DFT results

Crystal; Case; Functional; Remark; Bond length d(C-H) [Å]; d(C–C) [Å]; z coordinate relative to the highest non-hydrogen atom of the slab without adsorbate [Å]
dried amorphous SiO2 surface with strained, exposed Si and a free OH density of 1.4 nm⁻²; "C atom (bonded to 3 H and C; one of 4 alike) of intact adsorbed Hf(NEtMe)4, adsorbed at an areal density of 0.69/nm²"; r2SCAN+rVV10; "one small patch, and a learned potential made the glass; the surface is metastable, as it has a lower form; at best metastable, as a reacted form is lower"; 1.09; 1.53; 1.4